* O(ads) on Ru(0001) precovered with C5H5 at 1.3 groups/nm², A = 1.59 nm²: rev-vdW-DF2 d_min(O–Ru), adsorbate O to surface Ru 2.00 angstrom